DFT results

Task: estimate the HSE06 result for Cl on C's site in 4H-SiC (space group P63mc) (4H polytype, charge 0, spin 1/2, on the hexagonal site of C, about Cs symmetry, nucleus: C with 4 Si at 1.83 to 1.91 Å, 1.83 Å from the atom with the most spin, mean of 2 alike).
Answer: ¹³C Fermi contact term a 25.5 MHz, dipolar part of the ¹³C hyperfine interaction, (A∥ − A_iso)/2 2.45 MHz, net unpaired spin inside the atomic Voronoi polyhedron 0.034 electrons, integrated s spin density inside the atomic PAW sphere 0.004 electrons and N_p↑ − N_p↓ in the atom's PAW sphere 0.006 electrons

Task: estimate the HSE06 result for a complex of a substitutional nitrogen impurity and a carbon vacancy in diamond (C) (charge -2, spin 1/2, about Cs symmetry, nucleus: C with 4 C at 1.54 to 1.56 Å, 2.46 Å from the atom with the most spin, mean of 2 alike).
Answer: ¹³C Fermi contact term a 25.8 MHz, dipolar part of the ¹³C hyperfine interaction, (A∥ − A_iso)/2 3.05 MHz, net unpaired spin inside the atomic Voronoi polyhedron 0.025 electrons, integrated s spin density inside the atomic PAW sphere 0.004 electrons and N_p↑ − N_p↓ in the atom's PAW sphere 0.014 electrons